Computed values

Ir2Pd (#164), (01-11) surface by DFT-r2SCAN => surface energy 2.15 J/m²
Ti2Mo2C3 (#12) by DFT (LDA) => volume 10.9 Å³ per atom
ScNiB4 (#55), (211) surface by DFT-r2SCAN => adsorption energy of O by r2SCAN -2.165 eV
Ag2AlBS4 (I-4) by G0W0@r2SCAN (with r2SCAN's spin-orbit coupling added) => calculated least direct gap by G0W0 with spin-orbit coupling 3.58 eV, calculated excess of the least direct gap over the band gap by G0W0 with spin-orbit coupling 0.17 eV
La2W19O57 (#2) by DFT-r2SCAN (remark: with most of the surface rearranged) => elongation of the equilibrium shape 1.07, flatness of the equilibrium shape 1.109, share of the equilibrium shape on its main form of face 15 %, mean surface energy of the equilibrium shape 1.07 J/m², formation energy of a 5 nm particle -2.313 eV per atom, sphericity of the equilibrium shape 0.92
Mg2Ni2Ta2O9 (#165) by r2SCAN+U => shear modulus 83 GPa, Young's modulus 215 GPa
ordered Mg0.75Zn0.25S (#31), neutral V_S, S-rich growth conditions by DFT-r2SCAN => defect formation energy 4.37 eV
TiCo2B4 (#71), (112) surface by RPBE (remark: on (112), next to Co) => barrier to splitting adsorbed H2 in RPBE 0.14 eV, transition-state energy for splitting H2 in RPBE -0.02 eV